DFT results

r2SCAN meta-GGA run on 4H-SiC, F_i-B_C associate, 4H polytype, charge 0, Cs symmetry, atom: the defect's F, with 1 B and 1 Si as neighbours finished: single-atom (Einstein) wavenumber (stiffest axis, with all other atoms held) = 817 cm-1, single-atom (Einstein) wavenumber (middle axis, with all other atoms held) = 296 cm-1, single-atom (Einstein) wavenumber (softest axis, with all other atoms held) = 209 cm-1